First-principles data

hydroxylated monoclinic ZrO2(001), with 7.5 bridging OH per nm², surface Zr atom (bonded to 6 O, and to N of the adsorbate; 1.0 Å below the adsorbate-free surface's top heavy atom) beside the adsorbed product of the step O-H* + ZrCp(NMe2)3 → O-Zr(C5H5)(NMe2)2* + HNMe2, coverage 0.93 per nm² | r2SCAN on r2SCAN+rVV10 geometries (remark: the product may have lower forms) | Bader charge of Zr (ground state) 2.65 e | Bader charge of Zr (with the core hole, counting its charge) 2.66 e